Computed values

Nb2TiVSe8 [C2/m, no. 12], +1.5% biaxial strain in the (001) plane / MACE-MPA-0 (machine-learned potential) / strain-induced change in total energy 3.230 meV/atom / average in-plane stress (tensile positive) 1.518 GPa
NaAgSe [P4/nmm], +1.5% biaxial strain in the (001) plane, other dimensions held / PBE+D3(BJ) / strain-induced change in total energy 2.600 meV/atom / average in-plane stress (tensile positive) 1.321 GPa
Fe4Co3Ni [Pmm2, no. 25], -2% biaxial strain in the (010) plane / SevenNet-l3i5 (machine-learned potential) / strain-induced change in total energy 9.470 meV/atom / average in-plane stress (tensile positive) -6.692 GPa
ordered ZrBr2.5Cl1.5 [P1, no. 1], -2.4% biaxial strain in the (010) plane / PBE+D3(BJ) / strain-induced change in total energy 4.405 meV/atom / average in-plane stress (tensile positive) -0.921 GPa
ScPb2NbO6 [Amm2], +2% biaxial strain in the (001) plane, other dimensions held / PBEsol / strain-induced change in total energy 8.976 meV/atom / average in-plane stress (tensile positive) 5.403 GPa
Ti6Co3Al7 [Pmm2, no. 25], +2.4% shear strain between [100] and [010] / PET-OMat-S (machine-learned potential) / strain-induced change in total energy 2.687 meV/atom / τ 2.442 GPa
wurtzite AlN, +1% uniaxial strain along [11-20] / PBE / strain-induced change in total energy 1.009 meV/atom / σ (uniaxial, tension positive) 3.114 GPa
Ge2Si9C [P3m1, no. 156], -0.8% biaxial strain in the (0001) plane / SevenNet-0 (machine-learned potential) / strain-induced change in total energy 1.099 meV/atom / average in-plane stress (tensile positive) -1.145 GPa